{"compound": "HgZn3Se4(110) slab", "space_group": "Pmn21, no. 31", "system": "top layer HgSe, then ZnSe", "method": "r2SCAN+rVV10", "directionally averaged tensile surface stress [N/m]": 0.1}
{"compound": "Sc2Zr3C4(001) slab", "space_group": "C2/m, no. 12", "system": "top layer Sc, then C", "method": "r2SCAN", "directionally averaged tensile surface stress [N/m]": 0.8}
{"compound": "V6CoGa(110) slab", "space_group": "Pm-3, no. 200", "system": "top layer a half-occupied layer of V, then 2 V and CoGa", "method": "r2SCAN", "directionally averaged tensile surface stress [N/m]": 1.2}
{"compound": "Ba2SnTe2Se2(001) slab", "space_group": "P21/m, no. 11", "system": "top layer Ba, then Te", "method": "r2SCAN+rVV10", "directionally averaged tensile surface stress [N/m]": 0.0}
{"compound": "Sc3Ni2RhSn3", "space_group": "P-62m", "system": "(10-10) surface, ending in half a plane of ScRhSn over Sn", "method": "r2SCAN", "directionally averaged tensile surface stress [N/m]": 1.2}
{"compound": "In3BiTe", "space_group": "P21/m", "system": "(001) surface, ending in In over Te", "method": "r2SCAN+rVV10", "directionally averaged tensile surface stress [N/m]": 0.0}
{"compound": "Chevrel phase TmMo6Se8(10-11) slab", "system": "top layer a half-occupied layer of Tm, then Se", "method": "r2SCAN", "directionally averaged tensile surface stress [N/m]": -1.5}
{"compound": "ScCoC2(001) slab", "space_group": "P4/nmm, no. 129", "system": "top layer ScC, then C", "method": "r2SCAN", "directionally averaged tensile surface stress [N/m]": 3.8}
{"compound": "Ti3AuH3(100) slab", "space_group": "Pm-3n, no. 223", "system": "top layer a half-occupied layer of TiH, then Ti2AuH2", "method": "r2SCAN", "directionally averaged tensile surface stress [N/m]": 1.5}
{"compound": "SrRhPt", "space_group": "Imma", "system": "(001) surface, ending in half a plane of Rh over Sr", "method": "r2SCAN", "directionally averaged tensile surface stress [N/m]": 1.9}
{"compound": "Cr2C", "space_group": "Pnnm", "system": "(101) surface, ending in Cr over C", "method": "r2SCAN", "directionally averaged tensile surface stress [N/m]": 1.6}
{"compound": "RbNb4Br11(001) slab", "space_group": "Pmma, no. 51", "system": "top layer a half-occupied layer of Rb, then Br", "method": "r2SCAN+rVV10", "directionally averaged tensile surface stress [N/m]": 0.0}
{"compound": "Sr2CrMoO6", "space_group": "C2/m", "system": "(20-1) surface, ending in half a plane of Cr over 2 O", "method": "r2SCAN+U", "directionally averaged tensile surface stress [N/m]": -1.8}
{"compound": "Ti3NbO8(10-2) slab", "space_group": "P2/m, no. 10", "system": "top layer O, then O and Ti3NbO4", "method": "r2SCAN+U", "directionally averaged tensile surface stress [N/m]": 1.3}
{"compound": "SrRhTeO6", "space_group": "P-31c", "system": "(0001) surface, ending in half a plane of Sr over 3 O", "method": "r2SCAN", "directionally averaged tensile surface stress [N/m]": -1.0}
{"compound": "brownmillerite-type Ca2MnFeO5(001) slab", "system": "top layer 2 O, then O", "method": "r2SCAN+U", "directionally averaged tensile surface stress [N/m]": 1.3}